Computed values

crystal & space group & system & method & remark & result \\
\hline
adsorbate-free β-Si3N4(0001) & - & surface Si atom (bonded to 3 N, and to C of the adsorbate; 0.2 Å below the adsorbate-free surface's top heavy atom; Si-N 1.61 to 1.79 Å, Si-adsorbate C 1.95 Å) beside reacted hexafluorobutadiene (split into C2F3 (on N and Si), C2F2 (on N and Si) and F (on Si)), at a coverage of 0.67/nm² & HSE06 ΔSCF on r2SCAN+rVV10 geometries & its lab check passed, but had no case like this; the surface is metastable, as it has a lower form; other products may be lower & Si 2p3/2 binding energy (referenced to the vacuum level of the adsorbate-free surface, calibrated to one measured line) 106.32 eV; ΔBE(Si 2p3/2) vs. the substrate peak -0.50 eV \\
hydroxylated monoclinic HfO2(-111), with 2.3 terminal OH and 2.3 bridging OH per nm² & - & band of the bend of OH bonded to two Hf (one mode per cell) at the reacting site after the step O-MoF5* + H2O → O-MoF4(OH)* + HF (earlier: MoF6 binds at O-H and loses F as HF), 1.3 nm² cell & PBEsol & such values missed their lab check in r2SCAN+rVV10; other bonds also changed, which the equation doesn't show; the product may have lower forms & harmonic vibrational frequency 719 cm-1 \\
Ge & Fd-3m, cubic & ordered Bi-for-Ge substitution (1 per 16 Ge sites), F-43m Ge15Bi cell, zero net charge, [111] tensile loading, transverse and shear stresses relaxed & r²SCAN & - & d(Ge–Ge) (most elongated Ge–Ge bond, tensile strain ε = 11.2%) 2.770 Å; d(Ge–Ge) (most elongated Ge–Ge bond, tensile strain ε = 11.9%) 2.789 Å \\
bare GaN (10-10) substrate & - & surface Ga atom (bonded to 3 N, and to S of the adsorbate; 0.1 Å below the adsorbate-free surface's top heavy atom) beside intact adsorbed EtSH, at a coverage of 1.01/nm² & r2SCAN ΔSCF on r2SCAN+rVV10 geometries & its lab check passed, but had no case like this; its calibration, in a metal, may not carry over; at best metastable, as a reacted form is lower & Ga 2p3/2 binding energy (referenced to the vacuum level of the adsorbate-free surface, calibrated to one measured line) 1121.94 eV \\
hydroxylated bixbyite Y2O3(111), with 3.1 bridging OH per nm² & - & band of the bend of OH bonded to three Y (the higher in wavenumber of 2 such; one mode per cell) at the reacting site after the step O-H* + MoO2Cl2 → O-MoO2Cl* + HCl, 1.9 nm² cell & r2SCAN+rVV10 & such values missed their lab check in r2SCAN+rVV10; the product may have lower forms & harmonic vibrational frequency 613 cm-1; harmonic wavenumber ν̃ of the deuterated analogue (D instead of H) 449 cm-1 \\
ZnGaInO4 & P2/m, monoclinic & F_{i}-F_{O} associate, ordered cation arrangement, O site bonded to 2 Ga and 2 Zn at 1.99 Å on average, net magnetization 1 μB (q = +1), 0 μB (q = 0) & DD-r2SCAN & such values missed their lab check & effective vibrational energy ħΩ of the charge +1 state along the +1/0 configuration coordinate 23 meV; Franck–Condon energy EFC in final charge state 0, from the ground-state geometry of initial charge state +1 1.74 eV; Huang–Rhys factor for lattice relaxation after the charge-state change +1 → 0, evaluated in charge state 0 48; effective vibrational energy ħΩ of the charge 0 state along the +1/0 configuration coordinate 34 meV; luminescence band width at 0 K for capture of an electron by the defect with charge +1 0.57 eV \\
Si0.5Ge0.5(100)-(2×1):H (one H per dimer atom) & - & etch step (*Si)Ge(OH)3 + H2O(g) + H2O(g) → *SiH + Ge(OH)4(g) + H2O(g) (H2O breaking the last Ge-Si back bond, with a second H2O as the proton's relay; once the site has reacted with 2 H2O), Ge site with initial Ge-O bond lengths of 1.78, 1.79 and 1.80 Å and Ge-Si of 2.40 Å, cleavage of the 2.40 Å bond, 1.22 nm² surface cell & r2SCAN+rVV10 & one random arrangement of the alloy; the relay never takes the proton & zero-point vibrational energy (ZPVE) correction to the barrier height from the adsorbed state -0.05 eV; change in zero-point energy from the separated reactants to the transition state 0.15 eV \\
Q³ α-cristobalite SiO2(101) surface (4.9 SiOH nm⁻²) & - & band of the O-H stretch of weakly hydrogen-bonded OH bonded to Si (the lower in wavenumber of 2 such; 3 modes per cell) at the reacting site before the step O-SiMe3* + WF6 → O-WF5* + SiMe3F (earlier: SiMe3(NMe2) binds at O-H and loses NMe2 as HNMe2), 1.6 nm² supercell & PBEsol & not checked against measurements & IIR per cell (E ⊥ surface) 39 km/mol \\
the product complex of the gas-phase ligand exchange Pt(MeCp)(CH3)3 + SiCl4 → Pt(MeCp)(CH3)2Cl + SiCl3CH3 & - & singlet & ωB97M-V//ωB97X-D3(BJ) & not checked against measurements & H_rel (298 K, separated reactants as zero) -30.7 kJ mol⁻¹ \\
Rh interstitial in a-TiO2 & - & averaged over the lowest-energy site in each cell & DD-PBE0 on r2SCAN geometries & not checked against measurements; a learned potential made the glass & trap level Et − Ev (3+/+) 2.72 eV \\
the gas-phase dissociative ionization e⁻ + MgCp(NEt2) → Mg(NEt2)⁺ (rearranged) + Cp + 2 e⁻ & - & - & ωB97M-V//ωB97X-D3(BJ) & not checked against measurements & 0 K thermochemical threshold energy 10.17 eV \\
the reaction Ti(CH3)Cl3* → Ti(CH2)Cl3* + H* on Si-terminated C54-TiSi2(111) precovered with 8.8 CH3 per nm² & - & 1.36 nm² cell & rev-vdW-DF2 & the surface itself rearranges; the layer rearranges into a higher form than its reference, and a lower one may exist; may include a further rebuilding of the surface & breaking C-H bond distance at the TS 1.44 Å; absolute value of the transition-state imaginary frequency, frozen slab 993 cm-1; net QTAIM charge on the adsorbate in the transition state -1.13 e; ZPE difference between transition state and initial state -0.06 eV \\
amorphous In-Ga-Zn oxide (In:Ga:Zn = 2:2:1) & - & O atom (neighbours Ga at 1.97 Å (which has 5 O), In at 2.17 Å (5 O), In at 2.32 Å (5 O), In at 2.33 Å (5 O)), defect-free, quenched sample 6, 1 eV broadening, energy scale calibrated to ZnO's measured peak & r2SCAN with half a core hole & not checked against measurements; a learned potential made the glass & O K-edge σ_abs at peak 1 of 3 1.19 Mb; X-ray absorption cross-section σ at the 2nd of 3 O K-edge peaks 0.84 Mb; absolute height of the 3rd of 3 oxygen K-edge absorption peaks 1.00 Mb \\
CH3 adsorbed on Al-terminated Al3Ti(110) precovered with 15.0 F per nm² & - & 1.4 nm² cell & rev-vdW-DF2 & the surface itself rearranges; the layer rearranges into a lower form than its reference; may include a further rebuilding of the surface & q_Bader(ads) -0.69 e; work function shift upon adsorption -0.01 eV; top harmonic vibrational frequency of the adsorbed species 3034 cm-1 \\
chlorine transfer from SiBrCl* to the Sc/Si-terminated ScSi(010) surface (c < a < b axis convention) to give SiBr* and Cl* & - & - & rev-vdW-DF2 & not checked against measurements; an adsorbate has partly split & reaction energy for separately adsorbed reactants and products -1.26 eV \\
the reaction Al(CH3)2Cl* + RuCl4* → Al(CH3)2Cl2* + RuCl3* on Al/Ru-terminated RuAl(110) & - & - & rev-vdW-DF2 & this method missed its lab check; close to its periodic image, so may depend on the cell's size; only an estimate, as no saddle converged; further bonds break past the saddle & energy barrier measured from the isolated adsorbed reactants 1.47 eV \\
hydrolysis of the Si–N bond in the silicon nitride cluster model Si(OH)3-NHSi(NH2)3 by water in aqueous solution & - & associative reaction in pure water with 3 more waters included explicitly & ωB97M-V/C-PCM//B3LYP-D4 & this method missed its lab check; the change with temperature is unreliable; ωB97M-V's Si-N barriers are far below those from measured etch rates & log10 of the per-bond transition state theory rate in s⁻¹ at 80 °C in pure H2O -1.0; log10 of the per-bond transition state theory rate in s⁻¹ at 160 °C in pure H2O -0.1 \\
hydroxylated wurtzite ZnO(10-10) with 3.0 on-top OH, 3.0 μ-OH and 3.0 H2O per square nanometre & - & C atom (in C6H18N3Sn; bonded to 3 H and N; one of 6 alike) of the adsorbed product of the step O-H* + Sn(NMe2)4 → O-Sn(NMe2)3* + HNMe2, at a coverage of 0.75/nm² & r2SCAN ΔSCF on r2SCAN+rVV10 geometries & its lab check passed, but had no case like this; the product may have lower forms & C 1s binding energy (referenced to the vacuum level of the adsorbate-free surface, calibrated to one measured line) 290.22 eV \\
transition state 1 of the SiF3-Ge(SiH3)3 + HF2⁻ reaction in water (Si–Ge scission, cluster model of SiGe) & - & 3 further explicit waters, etchant at 1 mol/L, associative path; at this point: Si-F forms & B3LYP-D4/C-PCM & the vibrations don't confirm a saddle & Si(central)–Ge(leaving) bond length 2.369 Å; imag. freq. (abs. value) 15 cm-1; length of the forming Si–F bond 2.382 Å; angle between the forming bond and the leaving-group bond 79 degrees \\
NbB2 & P6/mmm, hexagonal & Ni_{B} defect & RPBE on r2SCAN geometries & not checked against measurements & solution energy of Ni relative to bulk Ni and bulk B 0.09 eV \\
tetragonal TiPbO3 & P4mm, tetragonal & Ir_{Ti} defect & r²SCAN & - & Bader charge on Ir for defect charge state q = +2 2.26 e; Bader charge on Ir for defect charge state q = +1 2.06 e; Bader charge on Ir for defect charge state q = 0 1.82 e; Bader charge on Ir for defect charge state q = -1 1.54 e; Bader charge on Ir for defect charge state q = -3 0.82 e \\
an O vacancy near the interface of amorphous HfO2 on amorphous SiO2 (model 2) & - & 1.8 Å into the amorphous HfO2 from interface 1, total charge 0, reaction: among the atoms of the O vacancy + H2, a step that breaks Hf-O, Hf-O, Hf-H, Hf-H, Hf-O and Hf-O and forms Hf-H, Hf-H, Hf-O and Hf-H & r²SCAN & one path at one site in one model; a more direct path may be much lower; only H's modes are counted, with one too many at the saddle; not checked against measurements & vibrational zero-point term in the forward activation barrier for ¹H -0.053 eV; ΔZPE of the forward barrier for D -0.037 eV; zero-point vibrational energy correction to the reverse activation barrier, ordinary hydrogen (¹H) -0.023 eV; zero-point vibrational energy correction to the reverse activation barrier, deuterium isotope -0.016 eV; change in reaction energy due to zero-point energy, for hydrogen -0.030 eV; difference in zero-point energy between products and reactants, with deuterium -0.021 eV \\
amorphous mixed oxide of indium, gallium and zinc in the atomic proportions 2:1:3 & - & In atom (neighbours O at 2.15, 2.17, 2.23, 2.24 and 2.26 Å; H at 1.74 Å; nearest metal Zn at 3.00 Å; 1.74 Å from the defect) at an O vacancy holding one H (charge -1; as H on metal; the missing O was bonded to 1 In, 1 Ga and 1 Zn; nearest metals Zn at 1.7 Å, Ga at 1.7 Å, In at 2.3 Å, In at 2.8 Å and Zn at 3.2 Å) & r2SCAN ΔSCF & not checked against measurements; a learned potential made the glass; it may ionize in a larger cell; metals trap two of the electrons, and in HSE06 such forms are almost never as stable as charge +1; without the cell's charged background, about 0.2 eV higher per unit of positive charge & XPS chemical shift ΔEb of the In 3d level relative to its mean in the defect-free film -0.91 eV \\
monoclinic ZrO2 & P21/c & Nb on Zr's site next to Si on Zr's site, charge +1 & r²SCAN & - & O Bader charge (one atom, 1.6 Å from the defect center) -1.23 e; O Bader charge (one atom, 1.7 Å from the defect center) -1.26 e; O Bader charge (one atom, 2.1 Å from the defect center) -1.50 e; q_Bader(O) averaged over 2 atoms 2.4 Å from the defect center -1.50 e; O Bader charge (one atom, 2.7 Å from the defect center) -1.31 e; O Bader charge (one atom, 2.8 Å from the defect center) -1.32 e \\